Calculated properties

We ran vdW-DF3-opt2 on rock-salt HgS in Fm-3m (remark: doubtful: it includes the strain energy of another functional's geometry) and found that its energy difference ΔE with respect to the R3m phase is 81.65 meV atom⁻¹.

We ran GGA-PBEsol on 4H-carborundum (started as P63mc (form 2)) and found that its energy difference ΔE with respect to the R3m phase is -0.39 meV atom⁻¹.

When 2H-NbS2 in P63/mmc is calculated with rMS-RPBEl (remark: doubtful: it includes the strain energy of another functional's geometry), the energy difference ΔE with respect to the R3m phase is -20.47 meV atom⁻¹.

We ran r2SCAN+rVV10 on silver bismuth ditelluride in R-3m, #166 (started as P-3m1) and found that its energy difference ΔE with respect to the R3m phase is -192.0 meV atom⁻¹.

We ran rev-vdW-DF2 on boron monoselenide in Fmm2, #42 and found that its energy difference ΔE with respect to the R3m phase is 2.37 meV atom⁻¹.

When SrNiPdSi in P-3m1, #164 is calculated with WC (remark: doubtful: it includes the strain energy of another functional's geometry), the energy difference ΔE with respect to the R3m phase is -1.87 meV atom⁻¹.

When wurtzite indium mononitride is calculated with r²SCAN, the energy difference ΔE with respect to the R3m phase is -7.92 meV atom⁻¹.

We ran HSE06+D3(BJ) on HgSbAs in C2/m, #12 (remark: doubtful: it includes the strain energy of another functional's geometry) and found that its energy difference ΔE with respect to the R3m phase is 30.85 meV atom⁻¹.